DFT results

PET-MAD-S 1.6 (machine-learned potential) predicts that a (110)-oriented Ba4MgIn surface (P4/mmm) (6.0 Å thick film) has a surface energy of 0.4 J/m^2.